short-circuited CoSi$_2$(001)/Hf$_{0.5}$Zr$_{0.5}$O$_2$(001)/CoSi$_2$(001) capacitor with a ferroelectric Pca2_1 film and Si-terminated electrodes, 16 cation planes thick, ordered alloy, fluorite-type CoSi2 strained to fit the film, abrupt single-domain model, polarization counted from cubic fluorite, at the interface that the polarization points away from by r2SCAN+rVV10 (remark: not checked against measurements; the electrode is strained by up to 5.1%) -> areal density of contacts from the film's O to the electrode's Si 7.6 per nm², shortest length of contacts from the film's O to the electrode's Si 1.68 Å, mean length of contacts from the film's O to the electrode's Si 1.68 Å, areal density of contacts from the film's Zr to the electrode's Si 7.6 per nm², shortest length of contacts from the film's Zr to the electrode's Si 3.14 Å, mean length of contacts from the film's Zr to the electrode's Si 3.25 Å
shorted capacitor of monoclinic (P21/c) HfO2 (001) between Si-ended CoSi2(001) electrodes, 8 cation planes thick, clamped to the polar phase's lattice, twofold axis a along the polar phase's long axis, fluorite-type CoSi2 strained to fit the film, abrupt single-domain model, at the wider of its two interfaces by r2SCAN+rVV10 (remark: not checked against measurements; the electrode is strained by up to 5.6%) -> areal density of contacts from the film's O to the electrode's Si 7.6 per nm², shortest length of contacts from the film's O to the electrode's Si 1.71 Å, mean length of contacts from the film's O to the electrode's Si 1.74 Å, areal density of contacts from the film's Hf to the electrode's Si 26.7 per nm², shortest length of contacts from the film's Hf to the electrode's Si 2.90 Å, mean length of contacts from the film's Hf to the electrode's Si 3.13 Å